| crystal | symmetry | method | elastic shear modulus [GPa] | Young modulus [GPa] |
|---|---|---|---|---|
| monoclinic Y$_{2}$MgHfS$_{6}$ | P2$_{1}$/c | r2SCAN | 38 | 97 |
| orthorhombic KB$_{4}$C$_{2}$N$_{3}$ | Amm2 | r2SCAN | 58 | 145 |
| tetragonal Al$_{5}$GeP$_{4}$ | I-4 | PBEsol | 16 | 45 |
| trigonal RbKCu$_{2}$Te$_{2}$ | P-3m1 | r2SCAN | 21 | 51 |
| orthorhombic Li$_{2}$Mg$_{2}$Nb$_{5}$Ir$_{5}$Zn$_{4}$Ga$_{2}$ | Imm2 | r2SCAN | 67 | 180 |
| rhombohedral Tl$_{2}$CdO$_{2}$ | R-3m | r2SCAN | 16 | 40 |
| KBa7Bi2SbTe3 | P21/m | r2SCAN+rVV10 | 12 | 31 |
| rhombohedral NaCo2Si4 | R-3m, #166 | r2SCAN | 28 | 73 |
| RhAuGe2 | P-3m1 | r2SCAN | 35 | 98 |
| tetragonal FeAlGe | I4mm | r2SCAN | 84 | 209 |
| tetragonal WMnIr$_{2}$ | P4/mmm | r2SCAN | 167 | 413 |
| triclinic CaY$_{6}$TcSi$_{8}$O$_{28}$ | P1 | r2SCAN | 61 | 154 |
| tetragonal MnZr$_{4}$N$_{5}$ | I4/m | r2SCAN | 153 | 379 |
| monoclinic Pt$_{8}$PTe$_{7}$ | Cm | r2SCAN | 22 | 57 |
| monoclinic RhPtAs$_{4}$ | P2$_{1}$/c | r2SCAN | 53 | 142 |
| MgSnP2 | Pna21 | r2SCAN | 29 | 75 |